Calculated properties

- monoclinic hafnium oxide, Nb$_\text{Hf}$-Sc$_\text{Hf}$ complex, charge +1, spin 1/2, about C1 symmetry, nucleus: Hf with 7 O at 2.03 to 2.23 Å, 2.15 Å from the atom with the most spin: DFT-HSE06 (remark: the isotropic part lacks core polarization) ¹⁷⁷Hf HFC principal value A$_{ii}$ (lowest in magnitude) -17.1 MHz, principal component of A(¹⁷⁷Hf) with the second-largest magnitude -18.0 MHz, ¹⁷⁷Hf principal hyperfine coupling constant (largest in magnitude) -19.7 MHz